Computed values

ordered Zn0.5Cd1.5GaNO2 [P1, No. 1] by SevenNet-l3i5 (machine-learned potential) => shear modulus (Hill average) 39.06 GPa, Young's modulus (Hill average) 105.8 GPa, highest zone-centre vibration of the computed cell 675.5 cm⁻¹, energy of mixing from Zn2GaNO2 and Cd2GaNO2 in the Cmc21 structure 6.731 meV/atom, Poisson's ratio (Hill average) 0.355, longitudinal speed of sound in a polycrystal 5.308 km/s
Co4Pd3Pt [Cm] by EAM (force field) => shear modulus (Hill average) 49.67 GPa, Young's modulus (Hill average) 137.6 GPa, highest zone-centre vibration of the computed cell 302.2 cm⁻¹, Poisson's ratio (Hill average) 0.385, longitudinal speed of sound in a polycrystal 4.698 km/s, transverse speed of sound in a polycrystal 2.030 km/s
Ba4 Ca5 Sr4 [I4/m, No. 87] by PET-OMAD-S (machine-learned potential) => shear modulus (Hill average) 6.18 GPa, Young's modulus (Hill average) 15.79 GPa, Poisson's ratio (Hill average) 0.277, longitudinal speed of sound in a polycrystal 2.652 km/s, transverse speed of sound in a polycrystal 1.474 km/s, elastic Debye temperature 133.2 K
Ca1 Mg1 P1 [I4/mmm, No. 139] by PBEsol => shear modulus (Hill average) 46.55 GPa, Young's modulus (Hill average) 110.6 GPa, elastic constant C11 112.0 GPa, elastic constant C12 46.00 GPa, elastic constant C13 20.28 GPa, elastic constant C33 134.0 GPa
Ba2 Mg3 O6 Sr1 [C2, No. 5] by SevenNet-0 (machine-learned potential) => shear modulus (Hill average) 37.26 GPa, Young's modulus (Hill average) 96.19 GPa, highest zone-centre vibration of the computed cell 605.5 cm⁻¹, energy of mixing from BaMgO2 and SrMgO2 in the P3121 structure 4.239 meV/atom, Poisson's ratio (Hill average) 0.291, longitudinal speed of sound in a polycrystal 5.408 km/s
Se2 Si1 [I-42d, No. 122] by MACE-MPA-0 (machine-learned potential) => shear modulus (Hill average) 14.45 GPa, Young's modulus (Hill average) 35.84 GPa, elastic constant C11 42.32 GPa, elastic constant C12 1.82 GPa, elastic constant C13 21.26 GPa, elastic constant C33 41.24 GPa
Au1 Ba1 Mg2 [R3m, No. 160] by PET-OMAD-S (machine-learned potential) => shear modulus (Hill average) 11.21 GPa, Young's modulus (Hill average) 29.86 GPa, elastic constant C11 54.90 GPa, elastic constant C12 33.39 GPa, elastic constant C13 17.33 GPa, elastic constant C33 34.56 GPa
Pd3Se4 [C2/m] by PET-OMAD-S (machine-learned potential) => shear modulus (Hill average) 22.25 GPa, Young's modulus (Hill average) 61.59 GPa, Poisson's ratio (Hill average) 0.384, longitudinal speed of sound in a polycrystal 3.846 km/s, transverse speed of sound in a polycrystal 1.667 km/s, elastic Debye temperature 210.7 K